First-principles data

With r²SCAN, we obtain for In12Ga4Ir2O15 (space group Pnn2) a NN Ga–O separation of 1.80 Å, a NN In–O separation of 2.08 Å and a NN In–Ir separation of 2.60 Å.
Calculations on intermetallic CrGa2Al8 (space group C2/m) with r²SCAN yield a ħω_p of 4.95 eV, a root-mean-square Fermi velocity of 6.59 ×10⁵ m/s, an interconnect figure of merit ρλ of 14.5 ×10⁻¹⁶ Ω m², a minimum plasma energy ħω_p of 4.06 eV, a ħω_p (max) of 5.82 eV and a product of bulk resistivity and mean free path (ρ_0λ) along the optimal axis of 11.1 ×10⁻¹⁶ Ω m².
With r2SCAN+rVV10, we obtain for potassium thallium ruthenium bromide (KTlRuBr6) (space group P-31c) a volume per atom of 32.0 A^3/atom.
Calculations on magnesium indium germanide (MgIn2Ge) (space group P4/mmm) with r²SCAN yield a magnitude of the In quadrupole coupling constant of 61.4 MHz, a highest NQR transition frequency for In of 10.2 MHz, a Ge-site V_zz of 6.70 ×10²¹ V/m², a Ge quadrupolar asymmetry parameter η_Q of 0.00, a magnitude of the Ge quadrupole coupling constant of 31.7 MHz and a highest NQR transition frequency for Ge of 5.29 MHz.
Calculations on GaBF4 (space group Pnma) with r2SCAN with spin–orbit coupling yield a spin splitting ΔE_VB of 0.00 meV, a VB spin-splitting coefficient α of 0.00 eV Å, a conduction band spin-splitting energy of 0.00 meV and a CB spin-splitting coefficient α of 0.00 eV Å.
With r2SCAN+rVV10, we obtain for C2H8MnN10 (space group P21) a compression modulus of 23 GPa.
Calculations on sodium beryllium chromium selenide (NaBeCrSe3) (space group Cmcm) with r²SCAN yield a volume per atom of 20.2 A^3/atom.
With r²SCAN, we obtain for Ag2MgZr2F14 (space group C2/m) a stiffness coefficient c44 of 24.7 GPa, a stiffness coefficient c55 of 59.7 GPa, a stiffness coefficient c66 of 18.5 GPa, a stiffness coefficient c15 of -63.4 GPa, a stiffness coefficient c25 of 10.2 GPa and a stiffness coefficient c35 of 8.1 GPa.